Task: estimate the DFT (LDA) result for Ge2BiGaS5 (space group P3m1) (remark: doubtful: it includes the strain energy of another functional's geometry).
Answer: energy of formation -0.43 eV/atom